{"compound": "monoclinic Na2AcIO6", "space_group": "P21/c, #14", "method": "r2SCAN", "energy offset between the first and second valence bands [eV]": 0.00}
{"compound": "triclinic RuMo2Se4", "space_group": "P1, #1", "method": "r2SCAN", "energy offset between the first and second valence bands [eV]": 0.03}
{"compound": "La4TiO4Se4", "space_group": "C2/m", "method": "r2SCAN", "energy offset between the first and second valence bands [eV]": 0.09}
{"compound": "rhombohedral Y2ZnNiO6", "space_group": "R-3, #148", "method": "r2SCAN+U", "energy offset between the first and second valence bands [eV]": 0.17}
{"compound": "Cs2RbMgCl5", "space_group": "Immm", "method": "r2SCAN+rVV10", "energy offset between the first and second valence bands [eV]": 0.02}
{"compound": "orthorhombic Sr3SnS4", "space_group": "Pmmm, #47", "method": "r2SCAN+rVV10", "energy offset between the first and second valence bands [eV]": 1.66}
{"compound": "rhombohedral NaLiSr2Br6", "space_group": "R3, #146", "method": "r2SCAN+rVV10", "energy offset between the first and second valence bands [eV]": 0.00}
{"compound": "monoclinic FeH3C4PO4", "space_group": "Cc, #9", "method": "r2SCAN+rVV10", "energy offset between the first and second valence bands [eV]": 0.00}
{"compound": "orthorhombic CaCuN", "space_group": "Cmcm, #63", "method": "r2SCAN", "energy offset between the first and second valence bands [eV]": 0.00}
{"compound": "rhombohedral CsYZn2Cl8", "space_group": "R-3, #148", "method": "r2SCAN+rVV10", "energy offset between the first and second valence bands [eV]": 0.00}
{"compound": "La2Hf2O7", "space_group": "Cmc21", "method": "r2SCAN", "energy offset between the first and second valence bands [eV]": 0.00}
{"compound": "monoclinic CsCO2N6", "space_group": "P21/c, #14", "method": "r2SCAN", "energy offset between the first and second valence bands [eV]": 0.00}
{"compound": "hexagonal La3CuSnSe7", "space_group": "P63, #173", "method": "r2SCAN+rVV10", "energy offset between the first and second valence bands [eV]": 0.00}
{"compound": "RbBa2ReO6", "space_group": "P21/c", "method": "r2SCAN", "energy offset between the first and second valence bands [eV]": 0.00}
{"compound": "monoclinic YBiO3", "space_group": "C2/c, #15", "method": "r2SCAN", "energy offset between the first and second valence bands [eV]": 0.00}
{"compound": "Na3VO2S2", "space_group": "Pbca", "method": "r2SCAN", "energy offset between the first and second valence bands [eV]": 0.00}
{"compound": "TlTmSnBr6", "space_group": "P312", "method": "r2SCAN+rVV10", "energy offset between the first and second valence bands [eV]": 0.82}
{"compound": "Li6Pd2O7", "space_group": "P-1", "method": "r2SCAN", "energy offset between the first and second valence bands [eV]": 0.11}
{"compound": "rhombohedral Ta2Ru3Si2", "space_group": "R3m, #160", "method": "r2SCAN", "energy offset between the first and second valence bands [eV]": 0.00}
{"compound": "trigonal K2NaRhCl6", "space_group": "P-3m1, #164", "method": "r2SCAN+rVV10", "energy offset between the first and second valence bands [eV]": 0.00}
{"compound": "orthorhombic K2LiPSe4", "space_group": "Fddd, #70", "method": "r2SCAN+rVV10", "energy offset between the first and second valence bands [eV]": 0.00}
{"compound": "Rb2NaGaSb2", "space_group": "Ibam", "method": "r2SCAN+rVV10", "energy offset between the first and second valence bands [eV]": 0.06}
{"compound": "K2MgHfTe4", "space_group": "P2/m", "method": "r2SCAN+rVV10", "energy offset between the first and second valence bands [eV]": 0.01}
{"compound": "monoclinic NaCuMgSe2", "space_group": "P2/c, #13", "method": "r2SCAN", "energy offset between the first and second valence bands [eV]": 0.17}
{"compound": "cubic Ag2TaSbO6", "space_group": "Fm-3m, #225", "method": "r2SCAN", "energy offset between the first and second valence bands [eV]": 0.00}
{"compound": "BaTi(PO4)2", "space_group": "C2/m", "method": "r2SCAN", "energy offset between the first and second valence bands [eV]": 0.06}
{"compound": "RbGaThBr6", "space_group": "P-31c", "method": "r2SCAN+rVV10", "energy offset between the first and second valence bands [eV]": 0.00}
{"compound": "orthorhombic Ca4PNSe", "space_group": "Cmcm, #63", "method": "r2SCAN", "energy offset between the first and second valence bands [eV]": 0.00}
{"compound": "monoclinic trichloroethane", "space_group": "P21/c, #14", "method": "r2SCAN+rVV10", "energy offset between the first and second valence bands [eV]": 0.00}
{"compound": "monoclinic Tl2LaAcSe4", "space_group": "P2/m, #10", "method": "r2SCAN+rVV10", "energy offset between the first and second valence bands [eV]": 0.40}
{"compound": "monoclinic RbCrUO6(NO3)", "space_group": "P21/c, #14", "method": "r2SCAN", "energy offset between the first and second valence bands [eV]": 0.00}
{"compound": "orthorhombic BaCuH3", "space_group": "Cmc21, #36", "method": "r2SCAN", "energy offset between the first and second valence bands [eV]": 0.15}